First-principles data

Within r2SCAN+U, CsTlTi4V6O24 (space group P21) is found to have a density of 3.62 g/cm³ and an energy above competing phases of -5 meV/atom.

ilmenite-type TiSnO3 was studied in MS2, where its density equals 4.43 g/cm³.

Within r2SCAN+U, Ni4TaNb4Sb3O24 (space group P-1) is found to have a density of 6.27 g/cm³ and an energy above competing phases of 12 meV/atom.

Within r2SCAN, CoZnGa2 (space group P42/mnm) is found to have a density of 7.27 g/cm³, an energy above competing phases of -4 meV/atom, a cohesive energy of 3.14 eV/atom and a states at Fermi level of 0.22 per eV per atom.

Within r2SCAN, YIn2O2 (space group R-3m) is found to have a density of 5.77 g/cm³, an energy above competing phases of 109 meV/atom, a cohesive energy of 5.06 eV/atom and a states at Fermi level of 0.16 per eV per atom.

Within r2SCAN+U, GaCrTeO6 (space group P42nm) is found to have a density of 6.12 g/cm³ and an energy above competing phases of 0 meV/atom.

Within r2SCAN+rVV10, TaAlB4 (space group P6/mmm) is found to have a density of 7.92 g/cm³, an energy above competing phases of 42 meV/atom, a cohesive energy of 6.61 eV/atom and a states at Fermi level of 0.11 per eV per atom.

Within r2SCAN+rVV10, NaInCl2 (space group R-3m) is found to have a density of 3.34 g/cm³ and a cohesive energy of 3.12 eV/atom.

Zr4Mo3Re3Tc2 (space group P4/mmm) was studied in r2SCAN, where its density equals 11.51 g/cm³, its energy above competing phases equals 92 meV/atom, its cohesive energy equals 6.41 eV/atom and its states at Fermi level equals 0.70 per eV per atom.

Li2Mn3Co3NiGe3 (space group Imm2) was studied in r2SCAN, where its density equals 7.37 g/cm³, its energy above competing phases equals 86 meV/atom, its cohesive energy equals 3.85 eV/atom and its states at Fermi level equals 0.45 per eV per atom.

Mn2V3F10 (space group C2/m) was studied in r2SCAN+U, where its density equals 3.91 g/cm³.

Pt3Ag2CdH2 (space group P4/mmm) was studied in PBEsol, where its density equals 14.77 g/cm³, its energy above competing phases equals 89 meV/atom and its states at Fermi level equals 0.22 per eV per atom.